Calculated properties

Q: What does r²SCAN on r²SCAN+rVV10 geometries give for a surface Ti atom (bonded to 5 O, and to O of the adsorbate; 1.6 Å below the adsorbate-free surface's top heavy atom) beside the adsorbed product of the step O-Ti(NMe2)3* + O3 → O-Ti(NMe2)2(NMeCH2-OOOH)* (earlier: Ti(NMe2)4 binds at O-H and loses NMe2 as HNMe2) on hydroxylated anatase TiO2(001), with 4.7 terminal OH per nm² (coverage 0.78 per nm²) (remark: the real surface's full reconstruction is left out; the product may have lower forms)?
A: The net Bader charge of the titanium atom in the ground state is 2.33 e.